Formula & Case & Functional & Remark & Result \\
\hline
bare Cu(111) & surface Cu atom (bonded to H and 9 Cu; level with the adsorbate-free surface's top heavy atom; one of 3 alike) beside reacted GeH4 (split into GeH3 (on Cu) and H (on Cu)), coverage 1.14 per nm² & r²SCAN+rVV10 & other products may be lower & Cu–H bond length 1.73 Å; smallest bonded Cu–Cu distance 2.50 Å; d$_{max}$(Cu–Cu) 2.56 Å \\
PtCl2(CO)2(g) + 4 SiH3Cl(g) → PtSi(s) + 3 SiCl2(g) + 2 CO(g) + 6 H2(g) & - & ωB97M(2) with measured sublimation enthalpies and rev-vdW-DF2's formation energy of the solid & the same calculation in ωB97M-V missed its lab check & reaction enthalpy ΔH at T = 298 K 1.78 eV \\